DFT results

RPBE//rev-vdW-DF2 predicts that the reaction H2* → 2 H* on Ru(0001) precovered with 2.5 (MeCp) per nm² (1.59 nm² cell) (remark: the clean surface's cell may differ in width) has a transition-state energy relative to that on the clean surface, both referenced to the gas phase of 0.24 eV.
RPBE//rev-vdW-DF2 predicts that the reaction Mo(C6H6)(CO)3* + O* → Mo(C6H6)(CO)2* + CO2* on Mo(110) precovered with 9.1 O per nm² (1.75 nm² cell) (remark: the barrier may be far too high, as the path may not begin at the reactant's lowest pose; the clean surface's cell may differ in width; the clean surface's value is doubtful) has a transition-state energy relative to that on the clean surface, both referenced to the gas phase of 4.02 eV.